With DFT-r2SCAN, we obtain for Pd2PtIn in I4/mmm a calculated E_gap of 0.00 eV.